Simulation summary

TiNi2Pd (P4/mmm) / RPA@r2SCAN / energy of mixing from TiPd3 and TiNi3 in the Pm-3m structure: 12.18 meV/atom
Ti2Ni5Pd (I4/mmm) / PBEsol / energy of mixing from TiPd3 and TiNi3 in the Pm-3m structure: 31.61 meV/atom